- clean (001) surface of GaAs in the c(4×4)β structure, reaction Ga(CH3)3(g) → Ga(CH3)2* + CH3* (dissociative adsorption) at the two atoms of one dimer (bare As and bare As), central dimer of the block, 1.28 nm² surface cell: r2SCAN+rVV10 R(Ga-As) in the transition-state geometry, new bond 4.17 angstrom, R(C-As) in the transition-state geometry, new bond 2.26 angstrom, TS bond length of the Ga–C bond that is cleaved 2.40 angstrom, minimum possible magnitude of the imaginary frequency at the saddle point 212 cm^-1